Pt₂Ni₂CuRu₃ in Fmmm (+1% isotropic strain within the (001) plane) was studied in hybrid DFT (HSE06), where its mean density of states in a window of roughly ±0.2 eV centred on E_F equals 0.813 states/eV per atom, its energy difference ΔE with respect to the unstrained lattice equals 2.610 meV/atom and its average of the two in-plane principal stresses (tension taken as positive) equals 3.137 GPa.
VRhSb in F4̄3m (pressurized to 5 GPa) was studied in TM, where its mean density of states in a window of roughly ±0.2 eV centred on E_F equals 0.785 states/eV per atom, its average electron speed at the Fermi level equals 1.820 10⁵ m/s, its spin polarization near E_F equals 99.91 % and its largest atomic spin magnetic moment equals 1.083 μ_B.
Within r2SCAN+SOC, ScLa in P3̄m1 is found to have a formation energy per atom of 0.07 eV atom⁻¹.
Within DFT (PBEsol), InPOTeSe₂ in P1 (remark: doubtful: two programs disagree under PBEsol; without LO-TO splitting) is found to have a top zone-centre optical mode of 953 cm⁻¹.
Al₄NP₃ in Amm2 (-0.75% isotropic strain within the (001) plane) was studied in DFT (PBEsol), where its cell parameter a equals 3.632 angstrom, its b-axis length equals 7.329 angstrom, its cell length c equals 10.44 angstrom, its D_calc equals 2.568 g cm⁻³, its average nearest-neighbour interatomic distance equals 2.139 angstrom and its minimum first-shell coordination distance d_min of N equals 1.968 angstrom.
Within PBE0, AlSiS in R3̄m (pressurized to 4 GPa) is found to have a calculated band-gap energy of 1.96 eV.
Within r2SCAN+D3(BJ), HfZrSe₂Te₂ in Cm (-3% isotropic strain within the (100) plane) is found to have a calculated band-gap energy of 0.00 eV.
Within DFT (r2SCAN), ordered WSi₀.₅Ge₀.₅ in Cmmm is found to have a formation energy per atom of 0.41 eV atom⁻¹.
Within hybrid DFT (HSE06), GaSb₃N₃As in P3m1 (remark: doubtful: this method may have relaxed the cell to another structure than the given one; without LO-TO splitting) is found to have a top zone-centre optical mode of 636 cm⁻¹.
Experimentally, Cd3N2 (Ia-3) has a formation enthalpy of 39.8 kcal/mol (298 K). Within hybrid DFT (HSE06), Cd3N2 in C2/m is found to have a formation energy per atom of 0.66 eV atom⁻¹.
Pb2GeSn in R-3m was studied in rev-vdW-DF2, where its formation energy per atom equals 0.20 eV atom⁻¹.
In₂GaAsP₂ in Cm was studied in DFT (r2SCAN), where its D_calc equals 5.281 g cm⁻³, its average nearest-neighbour interatomic distance equals 2.499 angstrom, its cell parameter a equals 6.660 angstrom, its b-axis length equals 5.059 angstrom, its cell length c equals 8.145 angstrom and its cell angle beta (conventional cell) equals 91.50 deg.